How well do first-principles methods describe diopside (CaMgSi2O6)?

Longitudinal speed of sound: calculated: r2SCAN, from the elastic constants 8.08 km/s; r²SCAN 8.08 km/s | experiment: 7.8 km/s (diopside)
Formation energy: calculated: RPBE -2.743 eV/atom; r2SCAN+U -3.283 eV/atom; LDA -3.337 eV/atom; r²SCAN -3.194 eV/atom; BEEF-vdW -2.963 eV/atom; r2SCAN0 -3.251 eV/atom; revPBE -2.758 eV/atom; PBEsol -3.008 eV/atom; optB86b-vdW -3.1 eV/atom; HSE06 -3.044 eV/atom; LAK -3.192 eV/atom; r2SCANh -3.218 eV/atom; PBE0 -3.056 eV/atom; PBE -2.914 eV/atom | experiment: -3210.8 kJ/mol, or -3.3277 eV/atom (formation enthalpy, diopside, 298.15 K); -3206.2 kJ/mol, or -3.323 eV/atom (formation enthalpy, diopside, 298 K); -3200.6 kJ/mol, or -3.3172 eV/atom (formation enthalpy, diopside, 298 K, assessed for consistency with phase equilibria)